At the LAK + Landauer transport level, the B-doped Σ17(530)[001] symmetric tilt grain boundary in bcc Mo (interstitial segregant, 1.15 atoms/nm² of boundary) (remark: the same calculation in r2SCAN missed its lab check on pure metals' clean boundaries; may not be converged) shows a change in specific resistance relative to the clean grain boundary of -0.064 fΩ m², an AR of 0.873 fΩ m², a mean electron reflection probability of 50.2 % and a ballistic Landauer conductance per unit area of 0.5754 ×10¹⁵ S/m².
At the PBEsol + Landauer transport level, (110)-twinned MnP-type NiSi with Si replaced by B at the twin boundary (1.47 at/nm² of solute) (remark: the same calculation in r2SCAN missed its lab check on pure metals' clean boundaries; may not be converged) shows a change in specific resistance relative to the clean grain boundary of 0.020 fΩ m², an AR of 1.16 fΩ m², a mean electron reflection probability of 41.8 % and a ballistic Landauer conductance per unit area of 0.3590 ×10¹⁵ S/m².
At the r2SCAN + Landauer transport level, interstitial O at the asymmetric 52.2° grain boundary (3 -4 0)/(2 -11 10) (Σ75) in CsCl-type RuAl (site ranked 3 of 127 from the most stable by a learned potential, 0.75 solute atoms per nm²) (remark: this method missed its lab check on pure metals' clean boundaries) shows a change in specific resistance relative to the clean grain boundary of 0.114 fΩ m², an AR of 1.45 fΩ m², a R̄ (incident from (3 -4 0) grain) of 66.4 %, a R̄ (incident from (2 -11 10) grain) of 66.5 % and a ballistic Landauer conductance per unit area of 0.4568 ×10¹⁵ S/m².
At the r2SCAN + Landauer transport level, B solute at the (11-23)[1-100] STGB in hcp Ru (interstitial segregant, 1.21 atoms/nm² of boundary) (remark: this method missed its lab check on pure metals' clean boundaries; may not be converged) shows a change in specific resistance relative to the clean grain boundary of 0.009 fΩ m², an AR of 0.658 fΩ m², a mean electron reflection probability of 53.4 % and a ballistic Landauer conductance per unit area of 0.8117 ×10¹⁵ S/m².
At the r2SCAN + Landauer transport level, interstitial O at the asymmetric 52.2° grain boundary (3 -4 0)/(2 -11 10) (Σ75) in fcc Rh (site ranked 3 of 164 from the most stable by a learned potential, 0.92 solute atoms per nm²) (remark: this method missed its lab check on pure metals' clean boundaries) shows a change in specific resistance relative to the clean grain boundary of 0.002 fΩ m², an AR of 0.416 fΩ m², a R̄ (incident from (3 -4 0) grain) of 49.5 %, a R̄ (incident from (2 -11 10) grain) of 48.9 % and a ballistic Landauer conductance per unit area of 1.183 ×10¹⁵ S/m².
According to PBEsol + Landauer transport, the asymmetric 52.2° Σ75 CSL boundary (3 -4 0)/(2 -11 10) decorated with oxygen in NiAl (structure type CsCl) (lowest-energy configuration found, 4.88 solute atoms/nm²) (remark: the same calculation in r2SCAN missed its lab check on pure metals' clean boundaries; the solute changed the boundary's structure; a lower structure may exist; may not be converged) has a change in specific resistance relative to the clean grain boundary of 0.531 fΩ m², an AR of 1.22 fΩ m², a R̄ (incident from (3 -4 0) grain) of 55.6 %, a R̄ (incident from (2 -11 10) grain) of 55.9 % and a ballistic Landauer conductance per unit area of 0.4572 ×10¹⁵ S/m².
At the LAK + Landauer transport level, the O interstitial at the (101)[010] symmetric tilt GB of θ-CuAl₂ (1.08 at/nm² of solute) (remark: the same calculation in r2SCAN missed its lab check on pure metals' clean boundaries; a lower structure of the clean boundary exists) shows a change in specific resistance relative to the clean grain boundary of 0.071 fΩ m², an AR of 0.749 fΩ m², a mean electron reflection probability of 41.8 % and a ballistic Landauer conductance per unit area of 0.5575 ×10¹⁵ S/m².
According to PBEsol + Landauer transport, the fcc Cu Σ3(111)[1-10] symmetric tilt GB (coherent twin) with H solute (interstitial segregant, 3.01 atoms/nm² of boundary) (remark: the same calculation in r2SCAN missed its lab check on pure metals' clean boundaries; the solute hardly binds there; the solute's site lies off the boundary plane; may not be converged) has a change in specific resistance relative to the clean grain boundary of 0.0522 fΩ m², an AR of 0.0789 fΩ m², a mean electron reflection probability of 8.08 % and a ballistic Landauer conductance per unit area of 1.024 ×10¹⁵ S/m².
According to LAK + Landauer transport, Si at the symmetric Σ11 (113)[1-10] tilt GB in face-centered cubic Al (substitutional solute on the Al site, 2.52 atoms nm⁻²) (remark: the same calculation in r2SCAN missed its lab check on pure metals' clean boundaries; may not be converged) has a change in specific resistance relative to the clean grain boundary of 0.013 fΩ m², an AR of 0.374 fΩ m², a mean electron reflection probability of 34.5 % and a ballistic Landauer conductance per unit area of 0.9245 ×10¹⁵ S/m².
According to LAK + Landauer transport, Ta at the symmetric Σ11 (113)[1-10] tilt GB in face-centered cubic Ir (substitutional solute on the Ir site, 1.17 atoms nm⁻²) (remark: the same calculation in r2SCAN missed its lab check on pure metals' clean boundaries; may not be converged) has a change in specific resistance relative to the clean grain boundary of 0.079 fΩ m², an AR of 0.377 fΩ m², a mean electron reflection probability of 43.0 % and a ballistic Landauer conductance per unit area of 1.141 ×10¹⁵ S/m².
According to LAK + Landauer transport, Si substituting for Co at the Σ3 (112)[1-10] symmetric tilt grain boundary in fluorite CoSi2 (0.96 at/nm² of solute) (remark: the same calculation in r2SCAN missed its lab check on pure metals' clean boundaries; may not be converged) has a change in specific resistance relative to the clean grain boundary of -0.5 fΩ m², an AR of 1.31 fΩ m², a mean electron reflection probability of 51.3 % and a ballistic Landauer conductance per unit area of 0.3927 ×10¹⁵ S/m².